{"compound": "Hf7As2P2", "space_group": "No. 44", "method": "r2SCAN meta-GGA", "n(Hf 5d) per atom summed over filled states": 3.2, "E_F-referenced center of mass of the occupied Hf 5d partial DOS [eV]": -2.35, "n(As 4s) per atom summed over filled states": 1.4, "E_F-referenced center of mass of the occupied As 4s partial DOS [eV]": -11.92, "n(As 4p) per atom summed over filled states": 3.7, "E_F-referenced center of mass of the occupied As 4p partial DOS [eV]": -4.00}
{"compound": "Nb4NiSi", "space_group": "No. 97", "method": "r2SCAN meta-GGA", "n(Nb 4d) per atom summed over filled states": 4.3, "E_F-referenced center of mass of the occupied Nb 4d partial DOS [eV]": -2.02, "n(Ni 3d) per atom summed over filled states": 8.7, "E_F-referenced center of mass of the occupied Ni 3d partial DOS [eV]": -2.55, "n(Si 3p) per atom summed over filled states": 2.9, "E_F-referenced center of mass of the occupied Si 3p partial DOS [eV]": -3.56}
{"compound": "SrAu2Zn", "space_group": "No. 62", "method": "r2SCAN meta-GGA", "n(Au 5d) per atom summed over filled states": 9.8, "E_F-referenced center of mass of the occupied Au 5d partial DOS [eV]": -4.65, "n(Zn 3d) per atom summed over filled states": 10, "E_F-referenced center of mass of the occupied Zn 3d partial DOS [eV]": -7.56}
{"compound": "ZrRhPdZn", "space_group": "No. 119", "method": "r2SCAN meta-GGA", "n(Zn 3d) per atom summed over filled states": 10, "E_F-referenced center of mass of the occupied Zn 3d partial DOS [eV]": -7.37}
{"compound": "NiSn", "space_group": "Pbam", "method": "r2SCAN meta-GGA", "n(Ni 3d) per atom summed over filled states": 9.0, "E_F-referenced center of mass of the occupied Ni 3d partial DOS [eV]": -2.12, "n(Sn 5s) per atom summed over filled states": 1.5, "E_F-referenced center of mass of the occupied Sn 5s partial DOS [eV]": -8.01, "n(Sn 5p) per atom summed over filled states": 2.8, "E_F-referenced center of mass of the occupied Sn 5p partial DOS [eV]": -4.02}
{"compound": "SrPtIn3", "space_group": "Pnma", "method": "r2SCAN meta-GGA", "n(Pt 5d) per atom summed over filled states": 9.1, "E_F-referenced center of mass of the occupied Pt 5d partial DOS [eV]": -3.44, "n(In 5s) per atom summed over filled states": 1.2, "E_F-referenced center of mass of the occupied In 5s partial DOS [eV]": -5.55, "n(In 5p) per atom summed over filled states": 2.2, "E_F-referenced center of mass of the occupied In 5p partial DOS [eV]": -2.89}
{"compound": "Rb2InNp3O12", "space_group": "No. 12", "method": "r²SCAN+U", "n(Np 6d) per atom summed over filled states": 1.7, "DOS-weighted average of E − E_VBM over occupied Np 6d states [eV]": -3.18, "n(Np 5f) per atom summed over filled states": 3.5, "DOS-weighted average of E − E_VBM over occupied Np 5f states [eV]": -1.58, "n(O 2p) per atom summed over filled states": 4.5, "DOS-weighted average of E − E_VBM over occupied O 2p states [eV]": -2.10}
{"compound": "Sc3Co2RuSn3", "space_group": "P-62m", "method": "r2SCAN meta-GGA", "n(Sn 5s) per atom summed over filled states": 1.4, "E_F-referenced center of mass of the occupied Sn 5s partial DOS [eV]": -7.98, "n(Sn 5p) per atom summed over filled states": 3.0, "E_F-referenced center of mass of the occupied Sn 5p partial DOS [eV]": -3.04}
{"compound": "MnFeGe", "space_group": "No. 62", "method": "r2SCAN meta-GGA", "n(Mn 3d) per atom summed over filled states": 5.7, "E_F-referenced center of mass of the occupied Mn 3d partial DOS [eV]": -2.79, "n(Fe 3d) per atom summed over filled states": 6.9, "E_F-referenced center of mass of the occupied Fe 3d partial DOS [eV]": -2.55, "n(Ge 4s) per atom summed over filled states": 1.5, "E_F-referenced center of mass of the occupied Ge 4s partial DOS [eV]": -9.90}
{"compound": "Li2AgLaBr6", "space_group": "No. 146", "method": "r²SCAN+rVV10", "n(Ag 4d) per atom summed over filled states": 9.9, "DOS-weighted average of E − E_VBM over occupied Ag 4d states [eV]": -1.71, "n(La 5d) per atom summed over filled states": 1.6, "n(La 4f) per atom summed over filled states": 0.2, "DOS-weighted average of E − E_VBM over occupied La 4f states [eV]": -1.40, "n(Br 4p) per atom summed over filled states": 5.5}
{"compound": "SmYb4O(BO3)3", "space_group": "Cm", "method": "r2SCAN meta-GGA", "n(B 2p) per atom summed over filled states": 1.1, "DOS-weighted average of E − E_VBM over occupied B 2p states [eV]": -9.00, "n(O 2p) per atom summed over filled states": 4.9, "DOS-weighted average of E − E_VBM over occupied O 2p states [eV]": -7.19}
{"compound": "Ca3Zn9Ga2", "space_group": "No. 71", "method": "r2SCAN meta-GGA", "n(Zn 3d) per atom summed over filled states": 10, "E_F-referenced center of mass of the occupied Zn 3d partial DOS [eV]": -7.56, "n(Ga 4s) per atom summed over filled states": 1.6, "E_F-referenced center of mass of the occupied Ga 4s partial DOS [eV]": -6.50, "n(Ga 4p) per atom summed over filled states": 3.5, "E_F-referenced center of mass of the occupied Ga 4p partial DOS [eV]": -2.98}
{"compound": "SrPd4Pt2", "space_group": "No. 139", "method": "r2SCAN meta-GGA", "n(Pd 4d) per atom summed over filled states": 9.4, "E_F-referenced center of mass of the occupied Pd 4d partial DOS [eV]": -2.35, "n(Pt 5d) per atom summed over filled states": 9.0, "E_F-referenced center of mass of the occupied Pt 5d partial DOS [eV]": -3.03}
{"compound": "DyNi2B2", "space_group": "No. 15", "method": "r2SCAN meta-GGA", "n(Dy 5d) per atom summed over filled states": 2.1, "E_F-referenced center of mass of the occupied Dy 5d partial DOS [eV]": -3.18, "n(Ni 3d) per atom summed over filled states": 8.7, "E_F-referenced center of mass of the occupied Ni 3d partial DOS [eV]": -2.74, "n(B 2p) per atom summed over filled states": 2.7, "E_F-referenced center of mass of the occupied B 2p partial DOS [eV]": -4.14}
{"compound": "RaMn2Sb2", "space_group": "I4/mmm", "method": "r²SCAN+rVV10", "n(Mn 3d) per atom summed over filled states": 5.5, "DOS-weighted average of E − E_VBM over occupied Mn 3d states [eV]": -3.27, "n(Sb 5s) per atom summed over filled states": 1.8, "DOS-weighted average of E − E_VBM over occupied Sb 5s states [eV]": -9.26, "n(Sb 5p) per atom summed over filled states": 4.6, "DOS-weighted average of E − E_VBM over occupied Sb 5p states [eV]": -2.37}
{"compound": "ZrPdCuAl", "space_group": "P-6m2", "method": "r2SCAN meta-GGA", "n(Zr 4d) per atom summed over filled states": 3.0, "E_F-referenced center of mass of the occupied Zr 4d partial DOS [eV]": -2.32, "n(Pd 4d) per atom summed over filled states": 9.2, "E_F-referenced center of mass of the occupied Pd 4d partial DOS [eV]": -3.90, "n(Cu 3d) per atom summed over filled states": 9.7, "E_F-referenced center of mass of the occupied Cu 3d partial DOS [eV]": -3.51}
{"compound": "AcNiZn2", "space_group": "No. 63", "method": "r2SCAN meta-GGA", "n(Ac 6d) per atom summed over filled states": 2.9, "E_F-referenced center of mass of the occupied Ac 6d partial DOS [eV]": -2.54, "n(Ac 5f) per atom summed over filled states": 0.6, "E_F-referenced center of mass of the occupied Ac 5f partial DOS [eV]": -2.15, "n(Ni 3d) per atom summed over filled states": 9.0, "E_F-referenced center of mass of the occupied Ni 3d partial DOS [eV]": -1.77}
{"compound": "AgIn2Ga5", "space_group": "No. 11", "method": "r2SCAN meta-GGA", "n(Ag 4d) per atom summed over filled states": 9.7, "E_F-referenced center of mass of the occupied Ag 4d partial DOS [eV]": -5.20, "n(In 5s) per atom summed over filled states": 1.3, "E_F-referenced center of mass of the occupied In 5s partial DOS [eV]": -4.22, "n(In 5p) per atom summed over filled states": 1.5, "E_F-referenced center of mass of the occupied In 5p partial DOS [eV]": -3.81}
{"compound": "TlMnScSe3", "space_group": "No. 63", "method": "r²SCAN+rVV10", "n(Se 4p) per atom summed over filled states": 4.8, "DOS-weighted average of E − E_VBM over occupied Se 4p states [eV]": -2.47}
{"compound": "HfIn", "space_group": "No. 10", "method": "r2SCAN meta-GGA", "n(Hf 5d) per atom summed over filled states": 3.1, "E_F-referenced center of mass of the occupied Hf 5d partial DOS [eV]": -1.76, "n(In 5s) per atom summed over filled states": 1.0, "E_F-referenced center of mass of the occupied In 5s partial DOS [eV]": -6.38, "n(In 5p) per atom summed over filled states": 2.2, "E_F-referenced center of mass of the occupied In 5p partial DOS [eV]": -3.22}
{"compound": "Ca4BiPO", "space_group": "No. 107", "method": "r2SCAN meta-GGA", "n(Bi 6s) per atom summed over filled states": 1.8, "DOS-weighted average of E − E_VBM over occupied Bi 6s states [eV]": -9.96, "n(Bi 6p) per atom summed over filled states": 5.0, "DOS-weighted average of E − E_VBM over occupied Bi 6p states [eV]": -1.36, "n(P 3p) per atom summed over filled states": 5.0, "DOS-weighted average of E − E_VBM over occupied P 3p states [eV]": -1.50}
{"compound": "Ag2Cr2TiS6", "space_group": "No. 162", "method": "r2SCAN meta-GGA", "n(Ag 4d) per atom summed over filled states": 9.8, "DOS-weighted average of E − E_VBM over occupied Ag 4d states [eV]": -3.55, "n(Cr 3d) per atom summed over filled states": 4.7, "DOS-weighted average of E − E_VBM over occupied Cr 3d states [eV]": -2.39, "n(Ti 3d) per atom summed over filled states": 2.6, "DOS-weighted average of E − E_VBM over occupied Ti 3d states [eV]": -3.29}
{"compound": "TiRhIrGa", "space_group": "No. 216", "method": "r2SCAN meta-GGA", "n(Ga 4s) per atom summed over filled states": 1.2, "E_F-referenced center of mass of the occupied Ga 4s partial DOS [eV]": -8.24, "n(Ga 4p) per atom summed over filled states": 2.4, "E_F-referenced center of mass of the occupied Ga 4p partial DOS [eV]": -4.64}
{"compound": "Ag5Pb2O6", "space_group": "P-31m", "method": "r2SCAN meta-GGA", "n(Ag 4d) per atom summed over filled states": 9.8, "E_F-referenced center of mass of the occupied Ag 4d partial DOS [eV]": -3.95, "n(Pb 6s) per atom summed over filled states": 1.1, "E_F-referenced center of mass of the occupied Pb 6s partial DOS [eV]": -8.26, "n(Pb 6p) per atom summed over filled states": 0.9, "E_F-referenced center of mass of the occupied Pb 6p partial DOS [eV]": -5.27}
{"compound": "C22H24N2O8", "space_group": "No. 2", "method": "r²SCAN+rVV10", "n(C 2p) per atom summed over filled states": 2.6, "DOS-weighted average of E − E_VBM over occupied C 2p states [eV]": -4.91, "n(H 1s) per atom summed over filled states": 0.6, "DOS-weighted average of E − E_VBM over occupied H 1s states [eV]": -5.46, "n(O 2p) per atom summed over filled states": 4.7, "DOS-weighted average of E − E_VBM over occupied O 2p states [eV]": -4.03}
{"compound": "NdAu2Al2", "space_group": "No. 129", "method": "r2SCAN meta-GGA", "n(Nd 5d) per atom summed over filled states": 2.2, "E_F-referenced center of mass of the occupied Nd 5d partial DOS [eV]": -2.20, "n(Au 5d) per atom summed over filled states": 9.6, "E_F-referenced center of mass of the occupied Au 5d partial DOS [eV]": -5.47, "n(Al 3p) per atom summed over filled states": 2.4, "E_F-referenced center of mass of the occupied Al 3p partial DOS [eV]": -3.14}
{"compound": "Pd8Sn2Bi", "space_group": "C2/m", "method": "r2SCAN meta-GGA", "n(Bi 6s) per atom summed over filled states": 1.7, "E_F-referenced center of mass of the occupied Bi 6s partial DOS [eV]": -11.39, "n(Bi 6p) per atom summed over filled states": 3.1, "E_F-referenced center of mass of the occupied Bi 6p partial DOS [eV]": -4.05}
{"compound": "C6H8N2NiO4S", "space_group": "No. 63", "method": "r²SCAN+rVV10", "n(N 2p) per atom summed over filled states": 4.0, "DOS-weighted average of E − E_VBM over occupied N 2p states [eV]": -6.51, "n(H 1s) per atom summed over filled states": 0.6, "DOS-weighted average of E − E_VBM over occupied H 1s states [eV]": -6.90, "n(Ni 3d) per atom summed over filled states": 8.3, "DOS-weighted average of E − E_VBM over occupied Ni 3d states [eV]": -1.89}
{"compound": "VFe2Ni", "space_group": "No. 166", "method": "r2SCAN meta-GGA", "n(V 3d) per atom summed over filled states": 3.9, "E_F-referenced center of mass of the occupied V 3d partial DOS [eV]": -2.46, "n(Fe 3d) per atom summed over filled states": 6.8, "E_F-referenced center of mass of the occupied Fe 3d partial DOS [eV]": -2.78, "n(Ni 3d) per atom summed over filled states": 8.8, "E_F-referenced center of mass of the occupied Ni 3d partial DOS [eV]": -2.40}
{"compound": "Mg5Pt", "space_group": "P-62m", "method": "r2SCAN meta-GGA", "n(Pt 5d) per atom summed over filled states": 9.5, "E_F-referenced center of mass of the occupied Pt 5d partial DOS [eV]": -3.16}
{"compound": "Ba3YIrO6", "space_group": "No. 167", "method": "r2SCAN meta-GGA", "n(O 2p) per atom summed over filled states": 5.1, "DOS-weighted average of E − E_VBM over occupied O 2p states [eV]": -3.24}
{"compound": "LuNiGe3", "space_group": "Cmmm", "method": "r2SCAN meta-GGA", "n(Ge 4s) per atom summed over filled states": 1.3, "E_F-referenced center of mass of the occupied Ge 4s partial DOS [eV]": -9.35, "n(Ge 4p) per atom summed over filled states": 2.8, "E_F-referenced center of mass of the occupied Ge 4p partial DOS [eV]": -4.01}